formula & space group & system & method & remark & result \\
\hline
Sr2TiNbO6 & P4/mmm & +1.5% biaxial strain in the (001) plane & WC & - & DOS near EF (about ±0.2 eV) 0.218 states/eV per atom \\
GaMg3As & Pm-3m, no. 221 & - & DFT-PBE & - & E_form 0.1 eV/atom \\
Hg2TeS & R-3m & - & DFT-PBEsol & - & volume per atom 24 Å^3/atom \\
IrRu & P3m1, no. 156 & - & revPBE & - & DOS near EF (about ±0.2 eV) 0.878 states/eV per atom \\
WMoGeSi3 & Amm2 & - & DFT (LDA) & doubtful & DOS near EF (about ±0.2 eV) 0.117 states/eV per atom \\
BiTiLaO6 & P312, no. 149 & - & RPBE & doubtful: it includes the strain energy of another functional's geometry & E_form -2.2 eV/atom \\
CSi4 & R-3m, no. 166 & - & RPBE & - & DOS near EF (about ±0.2 eV) 0.089 states/eV per atom \\
AlIn3Sb2As2 & Pm & - & DFT-PBEsol & - & theoretical band gap 0.0 eV \\